First-principles data

Within PBEsol, CsNaSe (No. 129) is found to have a lowest optical phonon at the zone centre (negative if imaginary) of -80.15 cm⁻¹.

Within SevenNet-l3i5 (machine-learned potential), GaAl$_{2}$As$_{3}$ (No. 119) ((110) in-plane biaxial strain of +2%) is found to have a lowest optical phonon at the zone centre (negative if imaginary) of 83.89 cm⁻¹.

Within r²SCAN, NbFeSb (F-43m) (+4.5% shear strain between [001] and [110]) is found to have a lowest optical phonon at the zone centre (negative if imaginary) of 206.0 cm⁻¹.

antiperovskite Mn4N (Pm-3m) was studied in PET-OMat-S (machine-learned potential), where its lowest optical phonon at the zone centre (negative if imaginary) equals 99.12 cm⁻¹.

CdPtBa (No. 187) was studied in PBEsol, where its lowest optical phonon at the zone centre (negative if imaginary) equals 48.83 cm⁻¹.

InNO$_{4}$ (No. 152) was studied in MACE-MPA-0 (machine-learned potential), where its lowest optical phonon at the zone centre (negative if imaginary) equals 53.18 cm⁻¹.

Within PBE+rVV10L, RhMn$_{3}$N (No. 221) (pressurized to 3 GPa) is found to have a lowest optical phonon at the zone centre (negative if imaginary) of -122.2 cm⁻¹.

chalcopyrite GaCuSe$_{2}$ was studied in PBEsol, where its lowest optical phonon at the zone centre (negative if imaginary) equals 61.90 cm⁻¹.

WMoP2Cl2 (P-6m2) was studied in PBE+D3(BJ), where its lowest optical phonon at the zone centre (negative if imaginary) equals 35.59 cm⁻¹.

Within PBEsol, CoVSi (No. 216) is found to have a lowest optical phonon at the zone centre (negative if imaginary) of 308.7 cm⁻¹ and a birefringence (extraordinary less ordinary index) of 0.000.

Within PET-OMAD-S (machine-learned potential), ScCu2 (I4/mmm) is found to have a lowest optical phonon at the zone centre (negative if imaginary) of 163.3 cm⁻¹.

zeta-Fe2N-type W$_{2}$C (+0.8% uniaxial strain parallel to [001]) was studied in PBEsol, where its lowest optical phonon at the zone centre (negative if imaginary) equals 102.8 cm⁻¹.

Within PBEsol, In$_{2}$YN$_{3}$ (No. 164) is found to have a lowest optical phonon at the zone centre (negative if imaginary) of 101.2 cm⁻¹.

Within PBEsol, ZnHf$_{3}$ (No. 25) is found to have a lowest optical phonon at the zone centre (negative if imaginary) of 53.29 cm⁻¹.

Within PBE, SrZrN2 (R-3m) is found to have a lowest optical phonon at the zone centre (negative if imaginary) of 62.51 cm⁻¹.

Within revPBE, BiTlS$_{2}$ (No. 166) is found to have a lowest optical phonon at the zone centre (negative if imaginary) of 35.50 cm⁻¹.

MgKAs (No. 129) (under biaxial strain of +3% in the (100) plane, other dimensions fixed) was studied in PET-OMAD-S (machine-learned potential), where its lowest optical phonon at the zone centre (negative if imaginary) equals 88.28 cm⁻¹.

InYN$_{2}$ (No. 129) was studied in PBE, where its lowest optical phonon at the zone centre (negative if imaginary) equals 90.65 cm⁻¹.

Within PET-OMAD-S (machine-learned potential), ZnCa$_{2}$As$_{2}$ (No. 139) is found to have a lowest optical phonon at the zone centre (negative if imaginary) of 37.63 cm⁻¹.

ordered HgSe$_{0.5}$Te$_{0.5}$ (No. 160) (lattice parameters set to Cd$_{2}$SeTe values) was studied in PBEsol, where its lowest optical phonon at the zone centre (negative if imaginary) equals 18.29 cm⁻¹.

Co$_{9}$NbTaTi (No. 99) was studied in MACE-MPA-0 (machine-learned potential), where its lowest optical phonon at the zone centre (negative if imaginary) equals 96.94 cm⁻¹.

MnTiMg$_{2}$O$_{6}$ (No. 123) was studied in PET-OMat-S (machine-learned potential) (remark: not the ground state), where its lowest optical phonon at the zone centre (negative if imaginary) equals -236.3 cm⁻¹.

Within PBE, ordered InP$_{0.5}$As$_{0.5}$ (No. 115) is found to have a lowest optical phonon at the zone centre (negative if imaginary) of 57.73 cm⁻¹.

Within MACE-MPA-0 (machine-learned potential), Zr$_{2}$FeCuO$_{6}$ (No. 146) is found to have a lowest optical phonon at the zone centre (negative if imaginary) of 76.96 cm⁻¹.

AgMo3 (P4/mmm) was studied in EAM (force field) (remark: doubtful: it relaxed to a cell whose proportions differ from the given one's by over 8%), where its lowest optical phonon at the zone centre (negative if imaginary) equals 137.0 cm⁻¹.

Within PBEsol, AlLiS$_{2}$ (No. 156) ((0001) in-plane biaxial strain of +1.5%) is found to have a lowest optical phonon at the zone centre (negative if imaginary) of 86.28 cm⁻¹.

Within PET-OMat-S (machine-learned potential), Al$_{2}$In$_{5}$P$_{5}$Sb$_{2}$ (No. 160) is found to have a lowest optical phonon at the zone centre (negative if imaginary) of 25.70 cm⁻¹.

WMo2Si6 (C222) (-4.5% uniaxial strain along [010]) was studied in PBEsol, where its lowest optical phonon at the zone centre (negative if imaginary) equals 172.4 cm⁻¹.

ordered NbAs$_{0.5}$P$_{0.5}$ (No. 187) was studied in MACE-MPA-0 (machine-learned potential), where its lowest optical phonon at the zone centre (negative if imaginary) equals 151.6 cm⁻¹.

Within PBE, InCaRbP$_{2}$ (No. 115) is found to have a lowest optical phonon at the zone centre (negative if imaginary) of 41.30 cm⁻¹.

Within LDA, Al$_{3}$P$_{2}$As (No. 156) is found to have a lowest optical phonon at the zone centre (negative if imaginary) of 78.23 cm⁻¹.

Within PBEsol, h-ScN (P63/mmc) is found to have a lowest optical phonon at the zone centre (negative if imaginary) of 240.2 cm⁻¹.